DFT results

According to PBE0-D3(BJ), gaseous NbCl4(NiPr2) has a closest Nb-Cl separation between the central atom and its ligands of 2.280 Å, a r_max(Nb–Cl), central atom to ligand of 2.361 Å, a Nb-N bond distance, center to ligand of 1.886 Å, a q_IAO of the central Nb of 1.32 e and a QTAIM charge on the central Nb of 2.43 e.
At the PBE0-D3(BJ) level, gaseous NbCl5(OH2) shows a closest Nb-Cl separation between the central atom and its ligands of 2.246 Å, a r_max(Nb–Cl), central atom to ligand of 2.338 Å, a Nb-O bond distance, center to ligand of 2.328 Å, a q_IAO of the central Nb of 1.31 e and a QTAIM charge on the central Nb of 2.51 e.
At the ωB97X-D3(BJ) level, gaseous NbCl5(NH3) (name: amminepentachloroniobium) shows a shortest center-to-ligand Nb-Cl distance of 2.249 Å, a largest Nb–Cl separation between centre and ligand of 2.320 Å, a r(Nb-N) of 2.333 Å, a smallest Cl–Nb–Cl valence angle of 88 °, a widest angle at niobium between two Nb–Cl bonds of 163 ° and a smallest Cl–Nb–N bond angle of 80 °.
According to ωB97X-D3(BJ), gaseous NbCl4(NHMe) (name: tetrachloro(methylamido)niobium) has a shortest center-to-ligand Nb-Cl distance of 2.284 Å, a largest Nb–Cl separation between centre and ligand of 2.326 Å, a r(Nb-N) of 1.920 Å, a smallest Cl–Nb–Cl valence angle of 91 °, a widest angle at niobium between two Nb–Cl bonds of 174 ° and a smallest Cl–Nb–N bond angle of 87 °.
According to ωB97X-D3(BJ), gaseous NbCl5(CO)⁺ (doublet, cation of: carbonylpentachloroniobium) has a shortest center-to-ligand Nb-Cl distance of 2.194 Å, a largest Nb–Cl separation between centre and ligand of 2.430 Å, a r(Nb-C) of 2.469 Å, a smallest C–Nb–Cl bond angle of 78 °, a maximum C-Nb-Cl angle of 175 ° and a smallest Cl–Nb–Cl valence angle of 63 °.
According to PBE0-D3(BJ), gaseous NbCl4(NH2) has a closest Nb-Cl separation between the central atom and its ligands of 2.281 Å, a r_max(Nb–Cl), central atom to ligand of 2.318 Å, a Nb-N bond distance, center to ligand of 1.938 Å, a q_IAO of the central Nb of 1.38 e and a QTAIM charge on the central Nb of 2.49 e.
According to ωB97X-D3(BJ), gaseous NbCl5(CO)⁻ (doublet, anion of: carbonylpentachloroniobium) has a shortest center-to-ligand Nb-Cl distance of 2.341 Å, a largest Nb–Cl separation between centre and ligand of 2.408 Å, a r(Nb-C) of 2.287 Å, a smallest C–Nb–Cl bond angle of 77 °, a maximum C-Nb-Cl angle of 180 ° and a smallest Cl–Nb–Cl valence angle of 89 °.
According to ωB97X-D3(BJ), gaseous NbCl4(NCO)⁺ (doublet, cation of: tetrachloro(isocyanato)niobium) has a shortest center-to-ligand Nb-Cl distance of 2.215 Å, a largest Nb–Cl separation between centre and ligand of 2.409 Å, a r(Nb-N) of 1.855 Å, a smallest Cl–Nb–Cl valence angle of 63 °, a widest angle at niobium between two Nb–Cl bonds of 142 ° and a smallest Cl–Nb–N bond angle of 105 °.